Calculated properties

Compound & Symmetry & System & Functional & Result \\
\hline
SrMnSeO6 & P312 & - & LDA & maximum site-projected spin moment 2.546 μ_B; magnetocrystalline anisotropy per atom (positive favours an easy axis over an easy plane) 0.013 meV/atom; volumetric magnetocrystalline anisotropy Kmc (positive for easy axis, negative for easy plane) 0.165 MJ/m³; local orbital moment on the most magnetic species -0.011 μ_B \\
LaMnSbO6 & P312 & (0001)-plane biaxial strain: +2%, cell clamped out of plane & PBEsol+U & maximum site-projected spin moment 3.098 μ_B \\